First-principles data

Compound, Symmetry, Functional, CIE L*, CIELAB a*, CIE 1976 b* coordinate, Chroma (C*ab)
CaAu10Zn2, Fmmm, r2SCAN, 88, -1, 12, 12
monoclinic Ba3Pd4Zn7, C2/m, r2SCAN, 81, -1, 10, 10
orthorhombic Sr2Cu3Ga, Fmmm, r2SCAN, 83, 0.00, 8, 8
tetragonal Mg3HfIr4, P4/mmm, r2SCAN, 82, -4, 8, 9
rhombohedral Au2GaGe, R3m, r2SCAN, 92, 0.00, 3, 3
Ta4Ir5, I4/mmm, r2SCAN, 79, -1, 0.00, 1
tetragonal YPd14Au, P4/mmm, r2SCAN, 84, 0.00, 5, 5
LaZn4Ge3, P4/mmm, r2SCAN, 80, 1, -1, 2
MgNi6P4, P-6m2, r2SCAN, 72, 3, 5, 6
hexagonal La2NiAs2, P63/mmc, r2SCAN, 70, 3, 10, 10
orthorhombic Co3Zn5, Cmmm, r2SCAN, 74, -1, -2, 2
tetragonal MgTiIn2, P4/mmm, r2SCAN, 82, -2, -2, 2